Simulation summary

Calculations on Sr<sub>2</sub>Pd<sub>4</sub>As<sub>3</sub>Pb (P-4m2) with PBEsol yield a volume of 20.6 A^3/atom.